HfRhAs (space group P-62m) by DFT (PBEsol) -> density of states within about 0.2 eV of the Fermi level 0.397 states/eV per atom, shear modulus (Hill average) 70.35 GPa, Young's modulus (Hill average) 188.5 GPa, elastic constant C11 270.5 GPa, elastic constant C12 154.1 GPa, elastic constant C13 159.6 GPa
Mo6PtNi (space group P4/mmm), Mo_Pt[0] center, 32-atom supercell by DFT-LDA -> density of states within about 0.4 eV of the Fermi level 0.941 states/eV per atom
NiIn5 (space group I4/mcm), Pb substituting for In (10-fold site), 1 in 20 by N12 (remark: doubtful: it includes the strain energy of another functional's geometry) -> substitution energy 0.52 eV
(10-10) W2Co3Ni3 surface (space group R32), film thickness 9.7 Å by DFT (PBEsol) -> density of states within about 0.2 eV of the Fermi level 1.024 states/eV per atom
stannite Cu2HgSiTe4 (space group I-42m) by r2SCAN meta-GGA -> lattice constant a 6.157 Å, lattice constant c 11.82 Å [experiment: a = 6.095 Å (tetragonal)]
cinnabar-type HgSe (space group P3221), Re substituting for Hg, 1 in 12 by TASK -> net spin moment of the cell 1 μB, largest spin moment on one atom 1.171 μB
(11-20) BaOsF6 surface (space group R-3), film thickness 7.5 Å by AM05 -> magnetic moment 0.25 μB/atom
Pt4S3Se3Te2 (space group Cm), ultrathin sheet, 1 monolayer by r²SCAN+SOC (remark: doubtful: the gap is so narrow that the bands may be crossed or inverted) -> calculated band gap 0.13 eV